Relaxed structures from a DFT study of these cases:
- MoCl5 adsorbed on a full inhibitor layer of ethanol (bound by EtOH + OH* → C2H5O* + H2O; 5.9 per nm²) on amorphous HfO2 with 6.7 OH per nm²
- the reaction O-H* + MoCl5 → O-MoCl4* + HCl at a full inhibitor layer of ethanol (bound by EtOH + OH* → C2H5O* + H2O; 5.9 per nm²) on amorphous HfO2 with 6.7 OH per nm²
- the reaction [C2H5O]* + MoCl5 → Cl* + [C2H5O]MoCl4 at a full inhibitor layer of ethanol (bound by EtOH + OH* → C2H5O* + H2O; 5.9 per nm²) on amorphous HfO2 with 6.7 OH per nm²
- the reaction MoCl5 → MoCl4* + Cl* at a full inhibitor layer of ethanol (bound by EtOH + OH* → C2H5O* + H2O; 5.9 per nm²) on amorphous HfO2 with 6.7 OH per nm²
- MoCl5 adsorbed on a full inhibitor layer of ethanol (bound by EtOH + OH* → C2H5O* + H2O; 5.9 per nm²), less one molecule per cell, on amorphous HfO2 with 6.7 OH per nm²
- the reaction O-H* + MoCl5 → O-MoCl4* + HCl at a full inhibitor layer of ethanol (bound by EtOH + OH* → C2H5O* + H2O; 5.9 per nm²), less one molecule per cell, on amorphous HfO2 with 6.7 OH per nm²
- the reaction [C2H5O]* + MoCl5 → Cl* + [C2H5O]MoCl4 at a full inhibitor layer of ethanol (bound by EtOH + OH* → C2H5O* + H2O; 5.9 per nm²), less one molecule per cell, on amorphous HfO2 with 6.7 OH per nm²
- the reaction MoCl5 → MoCl4* + Cl* at a full inhibitor layer of ethanol (bound by EtOH + OH* → C2H5O* + H2O; 5.9 per nm²), less one molecule per cell, on amorphous HfO2 with 6.7 OH per nm²

They can include metastable forms and reference structures, such as a clean host or a free molecule. Learned potentials proposed many of the starting structures, and made any amorphous part.

A slab (C14Cl5H42Hf28MoO63, net moment 1 μB), relaxed in r2SCAN+rVV10 with the first 49 atoms held:
153
Lattice="11.0452 0 0 -0.3012 10.8186 0 0 0 30" pbc="T T F"
H 3.936 6.808 6
O 4.147 7.473 6.655
H 0.503 1.544 7.021
H 2.618 3.776 7.005
O 1.034 0.885 7.479
O 1.971 3.436 7.627
H 6.892 8.544 7.691
O 1.544 9.102 7.87
O 9.528 8.735 8.066
Hf 3.057 7.979 8.209
H 4.377 10.627 8.22
O 2.018 6.307 8.3
O 4.565 9.685 8.312
O 6.901 8.257 8.61
Hf -0.088 9.996 8.559
O 10.165 4.413 8.75
Hf 2.333 1.742 8.914
O 4.261 1.958 8.916
Hf 1.026 4.792 8.981
H 6.879 6.044 8.958
O 9.872 0.572 9.287
O 6.962 5.309 9.578
O 7.571 2.533 9.751
Hf 8.725 8.243 9.782
O 1.72 0.124 9.932
Hf 5.617 9.168 10.042
O 1.548 3.061 10.13
Hf 8.717 4.309 10.109
O 3.958 7.954 10.117
Hf 5.618 2.347 10.356
O 9.403 6.454 10.389
O 10.53 9.066 10.431
O 5.564 0.263 10.567
Hf 8.797 1.012 10.78
O 7.66 9.826 10.836
O 0.983 5.385 10.872
O 5.046 4.194 10.951
O 6.887 7.56 10.973
O 9.74 2.813 11.216
Hf 6.206 5.764 11.69
O 1.466 8.172 11.661
Hf 0.733 10.249 11.7
Hf -0.152 6.857 11.828
Hf 0.517 3.438 11.92
O 7.726 4.499 11.956
O 4.279 2.079 12.061
O 6.846 1.814 12.203
Hf 3.387 7.977 12.179
O 5.192 9.052 12.168
O 9.963 0.185 12.263
O 4.167 6.12 12.348
O 0.997 1.493 12.355
Hf 5.176 0.305 12.649
O 10.279 5.04 12.581
O 2.785 10.192 12.564
Hf 4.035 3.955 12.81
O 9.401 8.109 12.814
Hf 7.367 8.661 12.764
O 2.067 4.013 13.161
O 6.758 6.869 13.464
O 6.715 10.446 13.486
Hf 7.459 3.154 13.587
O 5.791 4.327 13.619
O 0.438 9.916 13.729
O 0.412 6.866 13.889
Hf 10.766 1.067 13.988
O -0.069 3.153 14.196
O 3.018 8.108 14.247
O 8.84 1.757 14.314
O 4.475 0.046 14.553
Hf 10.25 5.147 14.56
Hf 10.147 8.617 14.744
O 8.296 4.716 14.831
Hf 2.253 10.093 14.753
O 6.463 1.86 14.925
O 3.848 2.802 14.853
H 5.668 5.053 14.932
O 7.894 8.727 14.923
O 1.529 1.229 15.086
Hf 1.853 3.318 15.115
Hf 7.875 0.158 15.15
O 3.232 5.233 15.152
Hf 1.905 6.815 15.349
Hf 7.516 6.635 15.427
O 9.591 10.522 15.385
O 9.553 6.837 15.588
O 0.773 5.034 15.787
O 0.993 8.634 15.843
O 5.767 5.495 15.851
Hf 4.827 1.469 15.961
O 3.057 10.809 16.702
O 6.552 0.173 16.765
H 7.871 2.678 16.894
Hf 4.136 4.896 16.906
O 2.56 3.458 17.128
O 2.862 6.584 17.257
O 7.38 7.004 17.345
O 5.166 3.032 17.407
H 7.561 4.312 17.484
H 1.882 1.057 17.66
H 6.386 9.157 17.72
C 2.47 0.152 17.814
C 7.591 3.262 17.772
H -0.057 4.03 17.833
H 1.464 10.132 17.818
H 0.389 7.577 17.925
H 0.233 2.282 17.951
H 2.723 8.473 18.029
C 6.433 10.224 17.965
H 8.598 10.332 17.96
H 8.974 8.071 18.09
C 6.259 2.843 18.342
C 0.458 3.256 18.398
C 1.948 3.517 18.433
H 9.491 5.643 18.352
C 8.2 7.361 18.424
C 2.508 7.454 18.355
H 8.366 3.148 18.534
H 6.26 1.791 18.633
H 5.603 10.449 18.641
C 7.757 10.584 18.614
C 1.056 7.296 18.741
H 8.108 0.831 18.836
H 2.132 4.507 18.868
H 0.843 6.272 19.043
C 3.227 0.223 19.122
H 3.946 1.048 19.121
H 2.462 2.797 19.074
C 8.861 6.165 19.074
H 6.041 3.415 19.24
Cl 5.025 5.647 19.159
H 3.151 7.215 19.201
H 7.589 7.878 19.174
H 3.466 10.112 19.316
H 0.071 3.256 19.419
H 8.109 5.478 19.461
H 7.898 10.034 19.546
H 0.839 7.939 19.598
H 9.488 6.487 19.909
H 2.538 0.396 19.954
H 5.345 8.296 20.111
C 5.514 8.198 21.189
Cl 4.414 3.12 21.304
Cl 2.139 5.479 21.443
H 6.545 7.855 21.35
H 5.848 10.273 21.574
O 4.681 7.154 21.653
Mo 4.445 5.37 21.839
H 4.165 9.77 21.788
C 5.202 9.473 21.94
Cl 6.778 5.203 22.099
H 5.38 9.346 23.007
Cl 4.099 5.168 24.054

A slab (C12ClH37Hf28O62), relaxed in r2SCAN+rVV10 with the first 49 atoms held:
140
Lattice="11.0452 0 0 -0.3012 10.8186 0 0 0 30" pbc="T T F"
H 3.936 6.808 6
O 4.147 7.473 6.655
H 0.503 1.544 7.021
H 2.618 3.776 7.005
O 1.034 0.885 7.479
O 1.971 3.436 7.627
H 6.892 8.544 7.691
O 1.544 9.102 7.87
O 9.528 8.735 8.066
Hf 3.057 7.979 8.209
H 4.377 10.627 8.22
O 2.018 6.307 8.3
O 4.565 9.685 8.312
O 6.901 8.257 8.61
Hf -0.088 9.996 8.559
O 10.165 4.413 8.75
Hf 2.333 1.742 8.914
O 4.261 1.958 8.916
Hf 1.026 4.792 8.981
H 6.879 6.044 8.958
O 9.872 0.572 9.287
O 6.962 5.309 9.578
O 7.571 2.533 9.751
Hf 8.725 8.243 9.782
O 1.72 0.124 9.932
Hf 5.617 9.168 10.042
O 1.548 3.061 10.13
Hf 8.717 4.309 10.109
O 3.958 7.954 10.117
Hf 5.618 2.347 10.356
O 9.403 6.454 10.389
O 10.53 9.066 10.431
O 5.564 0.263 10.567
Hf 8.797 1.012 10.78
O 7.66 9.826 10.836
O 0.983 5.385 10.872
O 5.046 4.194 10.951
O 6.887 7.56 10.973
O 9.74 2.813 11.216
Hf 6.206 5.764 11.69
O 1.466 8.172 11.661
Hf 0.733 10.249 11.7
Hf -0.152 6.857 11.828
Hf 0.517 3.438 11.92
O 7.726 4.499 11.956
O 4.279 2.079 12.061
O 6.846 1.814 12.203
Hf 3.387 7.977 12.179
O 5.192 9.052 12.168
O 9.966 0.186 12.263
O 0.997 1.494 12.356
O 4.168 6.119 12.351
Hf 5.177 0.304 12.645
O 10.278 5.038 12.58
O 2.783 10.196 12.561
Hf 4.036 3.957 12.812
O 9.398 8.111 12.816
Hf 7.368 8.656 12.767
O 2.068 4.004 13.156
O 6.758 6.862 13.466
O 6.721 10.445 13.48
Hf 7.464 3.152 13.586
O 5.791 4.316 13.626
O 0.44 9.913 13.729
O 0.41 6.871 13.885
Hf 10.774 1.069 13.99
O -0.065 3.159 14.208
O 3.016 8.114 14.24
O 8.849 1.758 14.311
O 4.48 0.028 14.549
Hf 10.252 5.153 14.558
Hf 10.151 8.612 14.748
O 8.298 4.709 14.838
Hf 2.25 10.096 14.751
O 6.479 1.856 14.928
O 3.846 2.793 14.891
O 7.888 8.72 14.935
H 5.666 5.035 14.951
Hf 7.884 0.155 15.142
O 1.535 1.227 15.084
Hf 1.855 3.336 15.121
O 3.208 5.203 15.149
Hf 1.921 6.814 15.347
Hf 7.513 6.618 15.429
O 9.597 10.52 15.384
O 9.545 6.834 15.582
O 0.765 5.061 15.798
O 5.771 5.474 15.87
O 0.988 8.627 15.855
Hf 4.843 1.445 15.955
O 3.362 0.001 16.704
O 6.571 0.156 16.761
Hf 4.139 4.867 16.928
H 7.828 2.812 17.035
O 2.472 3.503 17.164
O 3.004 6.683 17.174
O 5.129 2.979 17.411
O 7.411 6.937 17.373
H 10.698 3.706 17.486
H 1.878 1.083 17.616
H 2.973 8.677 17.621
H 0.236 2.047 17.723
H 7.411 4.376 17.746
H 6.478 9.126 17.678
C 2.475 0.194 17.81
C 7.486 3.307 17.948
H 1.484 10.163 17.853
C 6.474 10.188 17.945
H 8.97 8.15 17.963
H 8.631 10.401 17.954
C 0.239 3.058 18.138
H 9.726 5.773 18.156
C 2.977 7.731 18.161
C 1.642 3.602 18.337
C 6.153 2.77 18.407
C 8.297 7.375 18.366
H 0.847 7.617 18.455
H 6.206 1.699 18.607
H 1.578 4.654 18.634
H 5.629 10.356 18.618
C 7.777 10.593 18.612
H 8.236 3.162 18.728
H 3.896 7.671 18.744
H 8.077 0.836 18.86
C 9.137 6.251 18.943
C 3.227 0.344 19.115
H 3.899 1.207 19.082
H 10.78 3.019 19.106
H 2.155 3.062 19.139
C 1.763 7.601 19.051
H 7.718 7.836 19.176
H 5.836 3.263 19.325
Cl 4.651 5.378 19.266
H 3.512 10.27 19.342
H 8.502 5.503 19.417
H 7.937 10.026 19.529
H 1.805 6.674 19.625
H 9.826 6.647 19.694
H 1.725 8.434 19.758
H 2.525 0.505 19.937

A molecule (C2Cl4H5MoO, net moment 1 μB), relaxed in r2SCAN+rVV10:
13
C2Cl4H5MoO
C 0.793 2.062 -0.265
C 0.799 0.577 -0.523
O -0.257 -0.037 0.241
H -0.154 2.506 -0.566
H 1.593 2.522 -0.847
H 0.967 2.275 0.789
H 0.61 0.331 -1.57
H 1.729 0.099 -0.21
Mo -1.029 -1.631 0.533
Cl -2.55 -0.779 2.054
Cl 0.464 -2.581 -0.988
Cl -0.228 -3.016 2.123
Cl -2.735 -2.329 -0.769

A slab (C12Cl5H38Hf28MoO63, net moment 1 μB), relaxed in r2SCAN+rVV10 with the first 49 atoms held:
147
Lattice="11.0452 0 0 -0.3012 10.8186 0 0 0 30" pbc="T T F"
H 3.936 6.808 6
O 4.147 7.473 6.655
H 0.503 1.544 7.021
H 2.618 3.776 7.005
O 1.034 0.885 7.479
O 1.971 3.436 7.627
H 6.892 8.544 7.691
O 1.544 9.102 7.87
O 9.528 8.735 8.066
Hf 3.057 7.979 8.209
H 4.377 10.627 8.22
O 2.018 6.307 8.3
O 4.565 9.685 8.312
O 6.901 8.257 8.61
Hf -0.088 9.996 8.559
O 10.165 4.413 8.75
Hf 2.333 1.742 8.914
O 4.261 1.958 8.916
Hf 1.026 4.792 8.981
H 6.879 6.044 8.958
O 9.872 0.572 9.287
O 6.962 5.309 9.578
O 7.571 2.533 9.751
Hf 8.725 8.243 9.782
O 1.72 0.124 9.932
Hf 5.617 9.168 10.042
O 1.548 3.061 10.13
Hf 8.717 4.309 10.109
O 3.958 7.954 10.117
Hf 5.618 2.347 10.356
O 9.403 6.454 10.389
O 10.53 9.066 10.431
O 5.564 0.263 10.567
Hf 8.797 1.012 10.78
O 7.66 9.826 10.836
O 0.983 5.385 10.872
O 5.046 4.194 10.951
O 6.887 7.56 10.973
O 9.74 2.813 11.216
Hf 6.206 5.764 11.69
O 1.466 8.172 11.661
Hf 0.733 10.249 11.7
Hf -0.152 6.857 11.828
Hf 0.517 3.438 11.92
O 7.726 4.499 11.956
O 4.279 2.079 12.061
O 6.846 1.814 12.203
Hf 3.387 7.977 12.179
O 5.192 9.052 12.168
O 9.998 0.198 12.25
O 0.987 1.482 12.361
O 4.171 6.12 12.351
O 2.781 10.197 12.548
Hf 5.167 0.302 12.641
O 10.285 5.035 12.584
Hf 4.036 3.957 12.826
O 9.404 8.118 12.804
Hf 7.372 8.669 12.761
O 2.062 3.982 13.152
O 6.749 6.874 13.461
O 6.726 10.457 13.477
Hf 7.472 3.145 13.594
O 5.802 4.308 13.617
O 0.442 9.918 13.734
O 0.4 6.872 13.894
Hf 10.787 1.07 14.03
O -0.058 3.159 14.225
O 3.02 8.117 14.238
O 8.856 1.74 14.302
O 4.477 0.032 14.536
Hf 10.251 5.151 14.567
O 8.301 4.703 14.827
Hf 10.163 8.602 14.755
Hf 2.253 10.083 14.759
O 3.853 2.776 14.852
H 5.683 5.014 14.939
O 7.906 8.734 14.892
O 6.517 1.861 14.987
O 1.538 1.238 15.098
Hf 1.877 3.354 15.142
O 3.223 5.2 15.124
Hf 7.877 0.143 15.153
Hf 1.942 6.79 15.348
Hf 7.488 6.642 15.394
O 9.602 10.517 15.393
O 9.522 6.832 15.601
O 0.77 5.059 15.8
O 5.802 5.467 15.846
O 0.995 8.623 15.852
Hf 4.834 1.448 15.955
O 6.486 0.045 16.717
O 3.054 10.806 16.686
H 7.868 3.257 17.03
Hf 4.205 4.884 16.972
O 2.552 3.511 17.178
O 2.945 6.643 17.197
H 6.028 10.065 17.233
O 7.178 7.246 17.258
O 5.191 2.956 17.392
H 8.631 8.697 17.491
H 1.896 1.026 17.714
H 0.13 2.512 17.74
C 2.531 0.146 17.847
H 3.062 8.6 17.78
H -0.069 4.272 17.885
H 7.294 4.665 17.935
H 1.56 10.102 17.917
C 7.487 3.593 17.997
C 8.019 7.998 18.089
C 2.92 7.622 18.244
C 0.385 3.393 18.339
H 9.562 6.505 18.255
H 0.777 7.779 18.336
C 6.237 2.83 18.379
H 6.469 1.768 18.488
C 1.886 3.545 18.453
Cl 9.483 0.357 18.63
O 4.83 5.362 18.733
H 8.26 3.428 18.752
H 7.407 8.62 18.757
H 2.127 4.492 18.949
C 8.941 7.117 18.913
H 3.768 7.434 18.9
H 4.043 1.15 19.024
C 1.615 7.577 19.006
C 3.391 0.273 19.086
H 2.307 2.744 19.07
H 3.725 10.213 19.213
H -0.04 3.242 19.334
H 5.838 3.184 19.334
H 1.464 6.6 19.471
H 9.6 7.724 19.539
H 8.362 6.457 19.561
H 5.678 6.908 19.774
H 1.613 8.333 19.796
C 5.417 5.848 19.903
H 2.769 0.381 19.977
H 6.362 5.314 20.076
Cl 6.522 10.668 20.437
Mo 9.051 0.409 20.827
H 3.567 6.214 20.96
C 4.499 5.662 21.096
Cl 0.217 1.009 21.233
H 4.254 4.605 21.223
Cl 8.384 2.402 21.612
H 4.979 6.018 22.01
Cl 8.991 9.416 22.108

A slab (C12Cl5H38Hf28MoO63, net moment 1 μB), relaxed in r2SCAN+rVV10 with the first 49 atoms held:
147
Lattice="11.0452 0 0 -0.3012 10.8186 0 0 0 30" pbc="T T F"
H 3.936 6.808 6
O 4.147 7.473 6.655
H 0.503 1.544 7.021
H 2.618 3.776 7.005
O 1.034 0.885 7.479
O 1.971 3.436 7.627
H 6.892 8.544 7.691
O 1.544 9.102 7.87
O 9.528 8.735 8.066
Hf 3.057 7.979 8.209
H 4.377 10.627 8.22
O 2.018 6.307 8.3
O 4.565 9.685 8.312
O 6.901 8.257 8.61
Hf -0.088 9.996 8.559
O 10.165 4.413 8.75
Hf 2.333 1.742 8.914
O 4.261 1.958 8.916
Hf 1.026 4.792 8.981
H 6.879 6.044 8.958
O 9.872 0.572 9.287
O 6.962 5.309 9.578
O 7.571 2.533 9.751
Hf 8.725 8.243 9.782
O 1.72 0.124 9.932
Hf 5.617 9.168 10.042
O 1.548 3.061 10.13
Hf 8.717 4.309 10.109
O 3.958 7.954 10.117
Hf 5.618 2.347 10.356
O 9.403 6.454 10.389
O 10.53 9.066 10.431
O 5.564 0.263 10.567
Hf 8.797 1.012 10.78
O 7.66 9.826 10.836
O 0.983 5.385 10.872
O 5.046 4.194 10.951
O 6.887 7.56 10.973
O 9.74 2.813 11.216
Hf 6.206 5.764 11.69
O 1.466 8.172 11.661
Hf 0.733 10.249 11.7
Hf -0.152 6.857 11.828
Hf 0.517 3.438 11.92
O 7.726 4.499 11.956
O 4.279 2.079 12.061
O 6.846 1.814 12.203
Hf 3.387 7.977 12.179
O 5.192 9.052 12.168
O 9.991 0.202 12.253
O 0.989 1.484 12.364
O 4.172 6.124 12.353
Hf 5.185 0.31 12.648
O 10.276 5.036 12.579
O 2.777 10.196 12.556
Hf 4.032 3.951 12.823
O 9.403 8.124 12.816
Hf 7.369 8.656 12.768
O 2.055 4.006 13.148
O 6.774 6.859 13.459
O 6.736 10.447 13.485
Hf 7.456 3.153 13.596
O 5.794 4.322 13.622
O 0.439 9.919 13.732
O 0.412 6.859 13.885
Hf 10.772 1.071 14.023
O -0.063 3.156 14.206
O 3.015 8.115 14.243
O 8.842 1.751 14.334
O 4.481 0.026 14.538
Hf 10.253 5.144 14.561
O 3.821 2.756 14.78
O 8.296 4.712 14.849
Hf 10.164 8.612 14.756
Hf 2.254 10.082 14.752
O 6.471 1.842 14.927
H 5.619 5.142 14.922
O 7.882 8.717 14.938
O 1.519 1.232 15.106
Hf 1.872 3.342 15.123
O 3.21 5.203 15.136
Hf 7.861 0.149 15.17
Hf 1.925 6.792 15.344
Hf 7.521 6.64 15.424
O 9.586 10.513 15.377
O 9.556 6.835 15.583
O 0.764 5.038 15.809
O 5.746 5.589 15.824
O 0.986 8.626 15.849
Hf 4.805 1.47 15.937
O 3.067 10.807 16.68
O 6.49 0.149 16.755
Hf 4.185 4.926 16.97
H 7.356 2.789 17.111
O 5.309 3.072 17.238
O 2.618 3.446 17.157
O 2.888 6.651 17.213
O 7.408 6.948 17.383
H 6.123 10.287 17.435
H 10.923 3.838 17.648
H 1.949 1.028 17.749
H 0.339 2.126 17.751
C 6.63 3.261 17.783
H 6.851 4.331 17.792
H 9.838 5.768 17.822
H 3.011 8.608 17.793
C 2.585 0.151 17.865
H 1.615 10.109 17.967
H 8.966 8.072 18.128
C 0.426 3.102 18.232
C 2.86 7.633 18.258
Cl 9.467 0.183 18.447
C 1.876 3.508 18.394
C 8.336 7.205 18.393
H 0.712 7.785 18.354
O 4.797 5.392 18.742
C 9.22 6.006 18.689
H 1.928 4.533 18.781
H 8.613 5.134 18.941
H 3.703 7.442 18.921
H 4.133 1.176 18.973
C 1.556 7.596 19.022
C 3.488 0.296 19.071
H 2.382 2.858 19.115
H 6.579 1.603 19.159
C 6.72 2.684 19.173
H -0.042 3.021 19.215
H 3.831 10.24 19.188
H 7.792 7.493 19.304
H 9.884 6.214 19.532
H 1.412 6.627 19.505
H 7.706 2.893 19.596
H 5.567 7.006 19.74
H 5.965 3.129 19.823
H 1.557 8.366 19.8
C 5.4 5.93 19.881
H 2.899 0.416 19.982
H 6.394 5.478 20.007
Cl 6.691 9.778 20.082
Mo 8.844 10.524 20.628
H 3.574 6.149 21.012
Cl 0.219 0.553 21.07
C 4.556 5.682 21.116
H 4.407 4.611 21.27
Cl 9.419 8.512 21.379
Cl 8.255 1.219 22.014
H 5.041 6.096 22.002

A slab (C12Cl5H38Hf28MoO63, net moment 1 μB), relaxed in r2SCAN+rVV10 with the first 49 atoms held:
147
Lattice="11.0452 0 0 -0.3012 10.8186 0 0 0 30" pbc="T T F"
H 3.936 6.808 6
O 4.147 7.473 6.655
H 0.503 1.544 7.021
H 2.618 3.776 7.005
O 1.034 0.885 7.479
O 1.971 3.436 7.627
H 6.892 8.544 7.691
O 1.544 9.102 7.87
O 9.528 8.735 8.066
Hf 3.057 7.979 8.209
H 4.377 10.627 8.22
O 2.018 6.307 8.3
O 4.565 9.685 8.312
O 6.901 8.257 8.61
Hf -0.088 9.996 8.559
O 10.165 4.413 8.75
Hf 2.333 1.742 8.914
O 4.261 1.958 8.916
Hf 1.026 4.792 8.981
H 6.879 6.044 8.958
O 9.872 0.572 9.287
O 6.962 5.309 9.578
O 7.571 2.533 9.751
Hf 8.725 8.243 9.782
O 1.72 0.124 9.932
Hf 5.617 9.168 10.042
O 1.548 3.061 10.13
Hf 8.717 4.309 10.109
O 3.958 7.954 10.117
Hf 5.618 2.347 10.356
O 9.403 6.454 10.389
O 10.53 9.066 10.431
O 5.564 0.263 10.567
Hf 8.797 1.012 10.78
O 7.66 9.826 10.836
O 0.983 5.385 10.872
O 5.046 4.194 10.951
O 6.887 7.56 10.973
O 9.74 2.813 11.216
Hf 6.206 5.764 11.69
O 1.466 8.172 11.661
Hf 0.733 10.249 11.7
Hf -0.152 6.857 11.828
Hf 0.517 3.438 11.92
O 7.726 4.499 11.956
O 4.279 2.079 12.061
O 6.846 1.814 12.203
Hf 3.387 7.977 12.179
O 5.192 9.052 12.168
O 9.988 0.192 12.253
O 0.992 1.486 12.358
O 4.172 6.12 12.352
O 2.783 10.196 12.549
Hf 5.16 0.299 12.639
O 10.285 5.036 12.585
Hf 4.036 3.958 12.824
O 9.405 8.113 12.803
Hf 7.374 8.675 12.756
O 2.064 3.988 13.154
O 6.75 6.877 13.46
O 6.72 10.459 13.474
Hf 7.472 3.146 13.591
O 5.801 4.31 13.618
O 0.443 9.917 13.733
O 0.399 6.875 13.897
Hf 10.787 1.071 14.016
O -0.057 3.16 14.225
O 3.02 8.118 14.238
O 8.857 1.743 14.297
O 4.478 0.034 14.54
Hf 10.251 5.152 14.567
O 8.3 4.706 14.827
Hf 10.161 8.604 14.752
Hf 2.252 10.086 14.761
O 3.855 2.778 14.855
H 5.685 5.009 14.947
O 7.909 8.739 14.883
O 6.522 1.867 14.996
Hf 7.88 0.146 15.144
O 1.539 1.236 15.098
Hf 1.877 3.353 15.141
O 3.226 5.204 15.129
Hf 1.942 6.792 15.348
Hf 7.485 6.642 15.384
O 9.603 10.521 15.395
O 9.518 6.834 15.603
O 0.772 5.059 15.797
O 5.806 5.464 15.853
O 0.996 8.626 15.853
Hf 4.837 1.451 15.955
O 6.498 0.04 16.72
O 3.059 10.806 16.692
H 7.862 3.25 17.036
Hf 4.201 4.884 16.975
O 2.548 3.511 17.179
O 2.934 6.639 17.203
O 7.156 7.283 17.242
H 6.014 10.031 17.18
O 5.188 2.953 17.399
H 8.65 8.697 17.429
H 1.899 1.022 17.721
H 0.093 2.586 17.736
H 3.042 8.589 17.809
C 2.538 0.143 17.853
H -0.045 4.347 17.903
H 7.295 4.658 17.944
H 1.57 10.097 17.924
C 7.484 3.585 18.005
C 8.001 8.052 18.048
C 0.38 3.449 18.347
H 9.493 6.528 18.331
C 2.888 7.607 18.259
H 0.744 7.77 18.31
C 6.231 2.828 18.389
H 6.458 1.764 18.505
C 1.886 3.547 18.457
Cl 9.65 0.272 18.634
O 4.826 5.362 18.737
H 7.395 8.727 18.672
H 8.258 3.419 18.758
C 8.875 7.19 18.943
H 3.722 7.41 18.932
H 4.037 1.158 19.038
H 2.161 4.477 18.968
C 1.568 7.556 18.994
C 3.396 0.273 19.094
H 2.28 2.723 19.06
H 3.739 10.218 19.217
H 5.833 3.189 19.341
H -0.045 3.303 19.342
H 1.403 6.574 19.444
H 8.261 6.581 19.608
H 9.537 7.809 19.554
H 5.648 6.916 19.787
H 1.553 8.302 19.794
C 5.398 5.853 19.912
H 2.772 0.367 19.985
H 6.348 5.329 20.092
Cl 6.684 10.615 20.494
Mo 9.187 0.478 20.796
H 3.533 6.191 20.953
C 4.473 5.654 21.098
H 4.244 4.594 21.227
Cl 0.308 1.156 21.286
Cl 8.428 2.427 21.613
H 4.94 6.021 22.014
Cl 9.179 9.546 22.167

A slab (C12H38Hf28O63), relaxed in r2SCAN+rVV10 with the first 49 atoms held:
141
Lattice="11.0452 0 0 -0.3012 10.8186 0 0 0 30" pbc="T T F"
H 3.936 6.808 6
O 4.147 7.473 6.655
H 0.503 1.544 7.021
H 2.618 3.776 7.005
O 1.034 0.885 7.479
O 1.971 3.436 7.627
H 6.892 8.544 7.691
O 1.544 9.102 7.87
O 9.528 8.735 8.066
Hf 3.057 7.979 8.209
H 4.377 10.627 8.22
O 2.018 6.307 8.3
O 4.565 9.685 8.312
O 6.901 8.257 8.61
Hf -0.088 9.996 8.559
O 10.165 4.413 8.75
Hf 2.333 1.742 8.914
O 4.261 1.958 8.916
Hf 1.026 4.792 8.981
H 6.879 6.044 8.958
O 9.872 0.572 9.287
O 6.962 5.309 9.578
O 7.571 2.533 9.751
Hf 8.725 8.243 9.782
O 1.72 0.124 9.932
Hf 5.617 9.168 10.042
O 1.548 3.061 10.13
Hf 8.717 4.309 10.109
O 3.958 7.954 10.117
Hf 5.618 2.347 10.356
O 9.403 6.454 10.389
O 10.53 9.066 10.431
O 5.564 0.263 10.567
Hf 8.797 1.012 10.78
O 7.66 9.826 10.836
O 0.983 5.385 10.872
O 5.046 4.194 10.951
O 6.887 7.56 10.973
O 9.74 2.813 11.216
Hf 6.206 5.764 11.69
O 1.466 8.172 11.661
Hf 0.733 10.249 11.7
Hf -0.152 6.857 11.828
Hf 0.517 3.438 11.92
O 7.726 4.499 11.956
O 4.279 2.079 12.061
O 6.846 1.814 12.203
Hf 3.387 7.977 12.179
O 5.192 9.052 12.168
O 9.968 0.183 12.263
O 0.998 1.495 12.359
O 4.176 6.123 12.353
Hf 5.167 0.302 12.636
O 10.282 5.04 12.593
O 2.783 10.192 12.555
Hf 4.036 3.955 12.821
O 9.407 8.107 12.809
Hf 7.38 8.679 12.751
O 2.063 4.016 13.154
O 6.76 6.881 13.466
O 6.718 10.459 13.472
Hf 7.473 3.154 13.587
O 5.8 4.317 13.622
O 0.443 9.914 13.732
O 0.399 6.872 13.905
Hf 10.78 1.071 13.997
O -0.059 3.161 14.218
O 3.018 8.113 14.241
O 8.853 1.753 14.298
O 4.482 0.033 14.538
Hf 10.248 5.153 14.575
O 3.841 2.77 14.808
O 8.299 4.709 14.846
Hf 10.157 8.615 14.751
Hf 2.252 10.088 14.753
O 7.911 8.749 14.883
O 6.51 1.869 14.979
H 5.699 5.011 14.955
Hf 7.879 0.154 15.137
O 1.54 1.23 15.098
Hf 1.872 3.343 15.116
O 3.222 5.207 15.145
Hf 1.931 6.798 15.348
Hf 7.484 6.667 15.396
O 9.602 10.527 15.393
O 9.517 6.845 15.616
O 0.769 5.044 15.815
Hf 4.824 1.463 15.934
O 5.812 5.471 15.862
O 0.998 8.629 15.858
O 6.496 0.058 16.719
O 3.079 10.795 16.695
Hf 4.195 4.896 16.964
H 5.982 10.02 17.107
H 7.334 2.747 17.206
O 2.598 3.446 17.163
O 2.934 6.649 17.206
O 7.102 7.346 17.23
O 5.287 3.01 17.313
H 8.463 8.871 17.565
H 1.902 0.997 17.695
H 0.27 2.198 17.676
H 10.896 3.924 17.724
C 2.547 0.129 17.843
H 3.077 8.597 17.807
C 6.591 3.151 17.903
H 1.589 10.076 17.915
H 6.809 4.216 18.021
C 7.869 8.116 18.112
C 0.394 3.13 18.235
H 9.494 6.716 18.284
C 2.915 7.616 18.259
H 0.773 7.809 18.338
C 1.86 3.491 18.395
H 1.94 4.499 18.818
O 4.755 5.327 18.77
H 7.198 8.677 18.784
C 8.804 7.25 18.94
H 3.753 7.408 18.923
H 4.013 1.184 19.03
C 1.602 7.583 19.01
C 3.383 0.291 19.095
H 6.508 1.369 19.115
H 2.35 2.807 19.096
C 6.654 2.444 19.238
H -0.052 2.984 19.222
H 3.735 10.247 19.247
H 8.229 6.518 19.511
H 1.432 6.602 19.459
H 9.388 7.857 19.637
H 7.63 2.605 19.702
H 1.608 8.326 19.812
H 5.884 2.83 19.909
H 5.553 6.814 19.929
H 2.743 0.397 19.975
C 5.295 5.747 19.982
H 6.237 5.21 20.165
H 3.405 6.052 20.982
C 4.331 5.493 21.128
H 4.082 4.431 21.182
H 4.771 5.796 22.08
